GeCO₄ in I-4
functional: DFT (r2SCAN)
remark: doubtful: two programs disagree under PBEsol
n(193 nm): 2.409
k (193 nm): 0.227

MoNbS₄ in P2/m
functional: r2SCAN+D3(BJ)
n(193 nm): 1.842
k (193 nm): 2.230

ScPt2Hg in P4/mmm
functional: DFT (r2SCAN)
remark: doubtful: two programs disagree under PBEsol
n(193 nm): 1.089

KP₃O₈ in C2/m
functional: DFT-PBEsol
n(193 nm): 1.964
k (193 nm): 0.132
polarization-averaged long-wavelength refractive index: 1.631

Ga₅In₃N₅As₃ in Pmm2
functional: MVS
remark: doubtful
n(193 nm): 2.132

AlPd₃ in I4/mmm
functional: DFT-PBEsol
remark: doubtful: two programs disagree under PBEsol
n(193 nm): 1.490

Ca2HfGeO6 in I4/m
functional: hybrid DFT (HSE06)
remark: doubtful: two programs disagree under PBEsol
n(193 nm): 2.313
k (193 nm): 0.000

ordered Sn₀.₅Si₀.₅C₃ in Amm2
functional: rev-vdW-DF2
n(193 nm): 1.218
k (193 nm): 1.064

Sn₃AuPd₁₂ in P4/mmm
functional: DFT (r2SCAN)
remark: doubtful: two programs disagree under PBEsol
n(193 nm): 1.341

Ag5GaAs in P4/mmm
functional: DFT-PBEsol
remark: doubtful: two programs disagree under PBEsol
n(193 nm): 0.991
k (193 nm): 1.667

AlAu₅NiRu in Pmm2
functional: DFT-PBEsol
remark: doubtful: two programs disagree under PBEsol
n(193 nm): 1.562

AgPd₅P in P4/mmm
functional: DFT-PBEsol
remark: doubtful: two programs disagree under PBEsol
n(193 nm): 1.309

AlCuS₂ in Pmn2₁
functional: DFT (r2SCAN)
remark: doubtful: two programs disagree under PBEsol
n(193 nm): 2.951
k (193 nm): 1.458
experiment: AlCuS2 (chalcopyrite, I-42d): refractive index = 2.4

TiRuPt2Si5 in P3m1
functional: DFT (r2SCAN)
remark: doubtful: two programs disagree under PBEsol
n(193 nm): 2.312

Sb₄S₂Se₃Te in Pm
functional: Hartree-Fock
remark: doubtful
n(193 nm): 5.671

BaCsP in F-43m
functional: DFT (r2SCAN)
remark: doubtful: two programs disagree under PBEsol
n(193 nm): 0.963
k (193 nm): 1.543

Pd3Au3In2 in Pmmm, -1.5% uniaxial strain along [001]
functional: DFT (r2SCAN)
remark: doubtful: two programs disagree under PBEsol
n(193 nm): 1.458

ordered Ga₀.₈Al₀.₂P in I-4m2, at 1.5 GPa
functional: TASK
remark: doubtful
n(193 nm): 2.222

BaAu5Zn in I-4m2
functional: DFT-PBEsol
remark: doubtful: two programs disagree under PBEsol
n(193 nm): 1.171

Pt₄Sr₂Si₃ in I-4m2
functional: DFT (r2SCAN)
n(193 nm): 1.415
k (193 nm): 1.591

In₂Ba₃O₆ in I4/mmm
functional: DFT (r2SCAN)
n(193 nm): 2.393
k (193 nm): 0.855
absorption edge at α = 10 μm⁻¹: 3.861 eV

W₂GaNaO₈ in P-3m1
functional: DFT-PBEsol
n(193 nm): 1.965
k (193 nm): 0.630
polarization-averaged long-wavelength refractive index: 1.804
Δn (n_e − n_o): -0.057

BaSb₄O₆ in P4/mmm
functional: DFT-PBEsol
n(193 nm): 1.449
k (193 nm): 1.752

RhCaO in P4₂/mmc, on the lattice of CaRhN
functional: DFT (r2SCAN)
n(193 nm): 1.570
k (193 nm): 1.031